Q: What does DD-RSH-CAM give for Ca<sub>Ge</sub> in ordered GeSe<sub>0.75</sub>S<sub>0.25</sub> in #2 (ordered alloy, host site 2i (neighbors: 1 × S, 2 × Se, ⟨d⟩ = 2.53 Å))?
A: The r<sub>min</sub>(Ca–S), charge state q = 0 is 2.82 Å and the calcium displacement from the lattice site in the 0 charge state is 0.47 Å.